Computed values

hybrid DFT (HSE06) run on C [Fd-3m], B on C's site next to S on C's site finished: pair binding energy (p-type limit, E_F = E_v, > 0 is attractive) = 3.02 eV, pair binding energy (E_F = E_v + E_g/2, > 0 is attractive) = 2.84 eV, pair binding energy (n-type limit, E_F = E_c, > 0 is attractive) = 0.56 eV, pair binding energy (neutral pair from neutral constituents, > 0 is attractive) = 5.46 eV
r2SCAN+rVV10 run on SnIr2S5(001) [P2/m], S-terminated, with Sn beneath finished: change in distance of the outermost S atoms from the slab midplane on relaxation = 0.00 Å
DFT (r2SCAN) run on CeZn3(100) [Pnma], Zn-terminated, with Zn and CeZn beneath finished: change in distance of the outermost Zn atoms from the slab midplane on relaxation = -0.15 Å
r2SCAN with HSE06 band edges run on α-strontium cyanamide, Na-for-Sr substitution (NaSr) (remark: further charges may be stable) finished: FWHM at 300 K of the luminescence from electron capture by a centre of charge 0 = 0.57 eV
DFT (r2SCAN) run on Ca2WO5(20-1) [C2], Ca-terminated, with O beneath finished: lowest empty surface level below the bottom of the conduction band = 0.32 eV, mean of the two principal surface stresses (tension positive) = 0.4 N/m
r2SCAN+rVV10 with HSE06 band edges run on Ba2ZnSb2 [Ibam], Sb-site vacancy (VSb) (remark: further charges may be stable) finished: charge-state transition level (0/+) referenced to the VBM = 0.77 eV, charge-state transition level (0/+) under the CBM = 0.03 eV
DFT (r2SCAN) run on Hf5Ge3(10-11) [P63/mcm], terminated by half a plane of Hf, with Ge beneath finished: mean of the two principal surface stresses (tension positive) = 2.7 N/m
r2SCAN+rVV10 run on tin(IV) sulfide (SnS2) [P63mc] finished: monolayer electron affinity = 5.16 eV, monolayer thickness excluding van der Waals radii = 2.93 Å, single-layer strain on separation from the parent crystal = -0.2 %, interlayer distance in the bulk crystal = 5.97 Å, distance of closest approach between atoms of different layers = 3.70 Å